DFT results

amorphous oxide with a metal composition of In:Ga:Zn = 2:1:3, O atom (bonded to 4 Zn; 3.04 Å from the defect) at interstitial H (charge -1; as a hydroxyl; nearest metals Zn at 2.3 Å, Zn at 2.3 Å, Zn at 2.5 Å, Zn at 2.6 Å and Zn at 2.8 Å)
functional: LAK on r2SCAN geometries
remark: such values missed their lab check; a learned potential made the glass; metals trap two of the electrons, and in HSE06 such forms are almost never as stable as charge +1; includes a lasting rearrangement of the glass
¹⁷O QCC (C_Q): 2.79 MHz

indium zinc oxide (amorphous, 2 In per 1 Zn), O atom (bonded to 3 In; 3.38 Å from the defect) at an O vacancy (charge 0; the missing O was bonded to 4 In; nearest metals In at 1.4 Å, In at 2.0 Å, In at 2.4 Å, In at 2.8 Å and Zn at 3.7 Å)
functional: r2SCAN meta-GGA
remark: such values missed their lab check; a learned potential made the glass
¹⁷O QCC (C_Q): 4.90 MHz
EFG tensor asymmetry: 0.31

amorphous In-Zn oxide (In:Zn = 1:1), O atom (bonded to 3 In and 1 Zn; 3.59 Å from the defect) at interstitial H (charge +1; as a hydroxyl; nearest metals Zn at 2.5 Å, Zn at 2.6 Å, Zn at 2.6 Å, In at 2.6 Å and In at 2.8 Å)
functional: HSE06 on r2SCAN geometries
remark: such values missed their lab check; a learned potential made the glass; the sign means little, as η is near 1
¹⁷O QCC (C_Q): 2.57 MHz

gallium zinc oxide (amorphous, 2 Ga per 1 Zn), O atom (bonded to 2 Ga and 1 Zn; 2.62 Å from the defect) at an O vacancy holding one H (charge -1; as H on metal; the missing O was bonded to 2 Ga and 1 Zn; nearest metals Ga at 1.4 Å, Zn at 1.8 Å, Ga at 2.2 Å, Ga at 3.1 Å and Ga at 3.2 Å)
functional: LAK on r2SCAN geometries
remark: such values missed their lab check; a learned potential made the glass; metals trap two of the electrons
¹⁷O QCC (C_Q): 4.01 MHz

indium gallium oxide (amorphous, 1 In per 2 Ga), O atom (bonded to 3 Ga; 2.60 Å from the defect) at an O vacancy holding two H (charge +2; as one H on metal and a hydroxyl; the missing O was bonded to 2 In and 1 Ga; nearest metals Ga at 1.9 Å, In at 2.3 Å, In at 2.4 Å, In at 3.4 Å and Ga at 3.5 Å)
functional: r2SCAN meta-GGA
remark: such values missed their lab check; a learned potential made the glass; includes a lasting rearrangement of the glass
¹⁷O QCC (C_Q): 4.74 MHz
EFG tensor asymmetry: 0.31

indium zinc oxide (amorphous, 1 In per 5 Zn), O atom (bonded to 4 Zn; 2.54 Å from the defect) at an O vacancy holding two H (charge 0; as two H on metals; the missing O was bonded to 4 Zn; nearest metals Zn at 1.7 Å, Zn at 2.0 Å, Zn at 2.1 Å, Zn at 2.6 Å and In at 3.1 Å)
functional: HSE06 on r2SCAN geometries
remark: such values missed their lab check; a learned potential made the glass; the sign means little, as η is near 1
¹⁷O QCC (C_Q): -1.00 MHz

gallium zinc oxide (amorphous, 5 Ga per 1 Zn), O atom (bonded to 2 Ga and 1 Zn; 3.84 Å from the defect) at an O vacancy holding two H (charge +2; as one H on metal and a hydroxyl; the missing O was bonded to 3 Ga; nearest metals Ga at 1.8 Å, Ga at 2.0 Å, Ga at 2.2 Å, Ga at 3.1 Å and Zn at 3.6 Å)
functional: r2SCAN meta-GGA
remark: such values missed their lab check; a learned potential made the glass
¹⁷O QCC (C_Q): 5.32 MHz
EFG tensor asymmetry: 0.39

amorphous oxide with a metal composition of In:Ga:Zn = 1:2:1, O atom (bonded to 2 Ga and 1 Zn; 2.80 Å from the defect) at an O vacancy holding one H (charge -1; as H on metal; the missing O was bonded to 2 In, 1 Ga and 1 Zn; nearest metals Zn at 1.9 Å, In at 2.3 Å, In at 2.3 Å, Ga at 2.5 Å and In at 3.4 Å)
functional: r2SCAN meta-GGA
remark: such values missed their lab check; a learned potential made the glass; it may ionize in a larger cell; metals trap two of the electrons, and in HSE06 such forms are almost never as stable as charge +1
¹⁷O QCC (C_Q): 6.04 MHz
EFG tensor asymmetry: 0.45

amorphous oxide with a metal composition of In:Ga:Zn = 1:3:2, O atom (bonded to 2 Ga and 1 Zn at 1.83 to 2.03 Å), non-defective cell, melt-quench realization 6
functional: r2SCAN with semicore states
remark: such values missed their lab check; a learned potential made the glass
¹⁷O QCC (C_Q): 5.42 MHz

gallium zinc oxide (amorphous, 1 Ga per 1 Zn), O atom (bonded to 2 Ga and 1 Zn; 3.83 Å from the defect) at interstitial H (charge -1; as a hydroxyl; nearest metals Zn at 2.4 Å, Ga at 2.5 Å, Ga at 2.6 Å, Zn at 2.6 Å and Ga at 2.9 Å)
functional: r2SCAN meta-GGA
remark: such values missed their lab check; a learned potential made the glass; metals trap two of the electrons
¹⁷O QCC (C_Q): 5.72 MHz
EFG tensor asymmetry: 0.44

indium zinc oxide (amorphous, 5 In per 1 Zn), O atom (bonded to 3 In and 1 Zn at 2.06 to 2.23 Å), non-defective cell, melt-quench realization 6
functional: r2SCAN with semicore states
remark: such values missed their lab check; a learned potential made the glass
¹⁷O QCC (C_Q): 2.49 MHz

amorphous-phase In2O3, O atom (bonded to 4 In; 3.65 Å from the defect) (the higher in coupling of 2 such) at interstitial H (charge -1; as a hydroxyl; nearest metals In at 2.5 Å, In at 2.6 Å, In at 2.6 Å, In at 2.7 Å and In at 3.0 Å)
functional: r2SCAN meta-GGA
remark: such values missed their lab check; a learned potential made the glass; it may ionize in a larger cell; metals trap two of the electrons, and in HSE06 such forms are almost never as stable as charge +1; includes a lasting rearrangement of the glass
¹⁷O QCC (C_Q): 1.75 MHz
EFG tensor asymmetry: 0.77

indium zinc oxide (amorphous, 1 In per 2 Zn), O atom (bonded to 4 Zn at 1.92 to 1.99 Å), non-defective cell, melt-quench realization 5
functional: LAK on r2SCAN geometries
remark: such values missed their lab check; a learned potential made the glass
¹⁷O QCC (C_Q): -2.33 MHz

amorphous In-Ga oxide (In:Ga = 3:1), O atom (bonded to 2 In and 1 Ga; 3.31 Å from the defect) at an O vacancy with one H 3.2 Å away (charge -1; as H on metal; the missing O was bonded to 4 In; the metals nearest to the vacant site are In at 1.8 Å, In at 1.8 Å, In at 2.4 Å, In at 3.8 Å and In at 3.8 Å)
functional: LAK on r2SCAN geometries
remark: such values missed their lab check; a learned potential made the glass; metals trap two of the electrons, and in HSE06 such forms are almost never as stable as charge +1
¹⁷O QCC (C_Q): 5.01 MHz

amorphous In-Zn oxide (In:Zn = 1:3), O atom (bonded to 1 In and 3 Zn; 3.15 Å from the defect) at an O vacancy (charge +2; the missing O was bonded to 1 In and 3 Zn; nearest metals Zn at 2.2 Å, Zn at 2.4 Å, Zn at 2.4 Å, In at 2.6 Å and Zn at 3.1 Å)
functional: r2SCAN meta-GGA
remark: such values missed their lab check; a learned potential made the glass
¹⁷O QCC (C_Q): 2.70 MHz
EFG tensor asymmetry: 0.85

amorphous oxide with a metal composition of In:Ga:Zn = 2:1:2, O atom (bonded to 1 In and 3 Zn; 2.31 Å from the defect) at an O vacancy (charge 0; the missing O was bonded to 1 Ga and 3 Zn; nearest metals Zn at 1.2 Å, Ga at 1.9 Å, Zn at 2.3 Å, Zn at 2.6 Å and Zn at 3.6 Å)
functional: LAK on r2SCAN geometries
remark: such values missed their lab check; a learned potential made the glass
¹⁷O QCC (C_Q): 2.12 MHz

amorphous In-Ga oxide (In:Ga = 2:1), O atom (bonded to 1 In and 2 Ga; 2.96 Å from the defect) at an O vacancy (charge 0; the missing O was bonded to 1 In and 2 Ga; nearest metals Ga at 1.7 Å, Ga at 2.0 Å, In at 2.4 Å, In at 2.9 Å and Ga at 3.7 Å)
functional: LAK on r2SCAN geometries
remark: such values missed their lab check; a learned potential made the glass; it may ionize in a larger cell
¹⁷O QCC (C_Q): 5.25 MHz

indium gallium oxide (amorphous, 1 In per 5 Ga), O atom (bonded to 1 In and 3 Ga; to 3 Ga without the defect; 3.41 Å from the defect) at an O vacancy (charge +2; the missing O was bonded to 2 In and 2 Ga; nearest metals Ga at 1.7 Å, Ga at 2.2 Å, In at 2.5 Å, In at 2.9 Å and Ga at 3.1 Å)
functional: LAK on r2SCAN geometries
remark: such values missed their lab check; a learned potential made the glass; includes a lasting rearrangement of the glass
¹⁷O QCC (C_Q): 2.89 MHz

amorphous In-Ga-Zn oxide (In:Ga:Zn = 2:3:1), O atom (bonded to 1 In and 2 Ga; 3.28 Å from the defect) at interstitial H (charge -1; as H on metal; nearest metals In at 1.8 Å, Ga at 1.9 Å, In at 2.5 Å, Zn at 2.6 Å and In at 3.2 Å)
functional: HSE06 on r2SCAN geometries
remark: such values missed their lab check; a learned potential made the glass; usually not the lowest form at this charge
¹⁷O QCC (C_Q): 5.04 MHz

amorphous oxide with a metal composition of In:Ga:Zn = 1:3:6, O atom (bonded to 1 Ga and 2 Zn; 3.95 Å from the defect) at an O vacancy holding one H (charge +1; as H on metal; the missing O was bonded to 1 Ga and 3 Zn; nearest metals Ga at 1.7 Å, Zn at 2.0 Å, Zn at 2.1 Å, Zn at 2.6 Å and Zn at 3.4 Å)
functional: HSE06 on r2SCAN geometries
remark: such values missed their lab check; a learned potential made the glass
¹⁷O QCC (C_Q): 5.50 MHz

amorphous oxide with a metal composition of In:Ga:Zn = 3:2:1, O atom (bonded to 2 In and 1 Ga; 3.14 Å from the defect) at an O vacancy holding one H (charge +1; as H on metal; the missing O was bonded to 1 In, 2 Ga and 1 Zn; nearest metals Ga at 1.8 Å, In at 2.0 Å, Ga at 2.6 Å, Zn at 3.1 Å and Ga at 3.2 Å)
functional: r2SCAN meta-GGA
remark: such values missed their lab check; a learned potential made the glass
¹⁷O QCC (C_Q): 4.39 MHz
EFG tensor asymmetry: 0.38

amorphous In-Ga-Zn oxide (In:Ga:Zn = 3:1:1), O atom (bonded to 2 In and 1 Ga at 1.82 to 2.19 Å), defect-free, quenched sample 7
functional: r2SCAN with semicore states
remark: such values missed their lab check; a learned potential made the glass
¹⁷O QCC (C_Q): 3.77 MHz

amorphous-phase Ga2O3, O atom (bonded to 3 Ga; 2.67 Å from the defect) at an O vacancy holding one H (charge +1; as H on metal; the missing O was bonded to 3 Ga; nearest metals Ga at 1.7 Å, Ga at 2.1 Å, Ga at 2.3 Å, Ga at 3.3 Å and Ga at 3.3 Å)
functional: r2SCAN meta-GGA
remark: such values missed their lab check; a learned potential made the glass
¹⁷O QCC (C_Q): 6.56 MHz
EFG tensor asymmetry: 0.57

amorphous In-Ga-Zn oxide (In:Ga:Zn = 1:4:1), O atom (bonded to 2 Ga and 1 Zn; to 2 Ga and 2 Zn without the defect; 3.77 Å from the defect) at interstitial H (charge -1; as H on metal; nearest metals Zn at 1.8 Å, In at 1.9 Å, Ga at 2.9 Å, Zn at 2.9 Å and In at 3.1 Å)
functional: r2SCAN meta-GGA
remark: such values missed their lab check; a learned potential made the glass; usually not the lowest form at this charge
¹⁷O QCC (C_Q): 5.07 MHz
EFG tensor asymmetry: 0.13